Calculated properties

AgAlMg in Imma, no. 74 | r2SCAN | spectral width of the hyperbolic regime 0.00 eV | average interband ε₂ between 800 and 2500 nm 53
BaRhIn4 in Cmcm | r2SCAN | spectral width of the hyperbolic regime 0.00 eV | average interband ε₂ between 800 and 2500 nm 49
GaNiZn in Pmmm, no. 47 | r2SCAN | spectral width of the hyperbolic regime 0.00 eV | average interband ε₂ between 800 and 2500 nm 15
BiC₂InY₄ in P6̄m2, no. 187 | r2SCAN | spectral width of the hyperbolic regime 0.28 eV | average interband ε₂ between 800 and 2500 nm 19
Sc2IrPdGa4 in Amm2 | r2SCAN | spectral width of the hyperbolic regime 0.00 eV | average interband ε₂ between 800 and 2500 nm 28
Ti3CO in C2/c | r2SCAN | spectral width of the hyperbolic regime 0.00 eV | average interband ε₂ between 800 and 2500 nm 41
AgYZr in Cmcm, no. 63 | r2SCAN | spectral width of the hyperbolic regime 0.00 eV | average interband ε₂ between 800 and 2500 nm 37
AlBaPdPt in R3m, no. 160 | r2SCAN | spectral width of the hyperbolic regime 0.00 eV | average interband ε₂ between 800 and 2500 nm 32
Ca₃Ga₄Mg₇ in C2/m, no. 12 | r2SCAN | spectral width of the hyperbolic regime 0.00 eV | average interband ε₂ between 800 and 2500 nm 44
Ag₂GaMg in P4/mmm, no. 123 | r2SCAN | spectral width of the hyperbolic regime 0.00 eV | average interband ε₂ between 800 and 2500 nm 39
SrPt2GeSi in P4/nmm | r2SCAN | spectral width of the hyperbolic regime 0.00 eV | average interband ε₂ between 800 and 2500 nm 35
Cu₂La₂Rh in C2/m, no. 12 | r2SCAN | spectral width of the hyperbolic regime 0.00 eV | average interband ε₂ between 800 and 2500 nm 36
Al₈LaMg₃ in P3m1, no. 156 | r2SCAN | spectral width of the hyperbolic regime 0.00 eV | average interband ε₂ between 800 and 2500 nm 91
Ba₅InMg₄ in P4/mmm, no. 123 | r2SCAN | spectral width of the hyperbolic regime 0.00 eV | average interband ε₂ between 800 and 2500 nm 25
AlLa₄ in I4/m, no. 87 | r2SCAN | spectral width of the hyperbolic regime 0.00 eV | average interband ε₂ between 800 and 2500 nm 59
CoPtSc₂ in P4/mmm, no. 123 | r2SCAN | spectral width of the hyperbolic regime 0.00 eV | average interband ε₂ between 800 and 2500 nm 15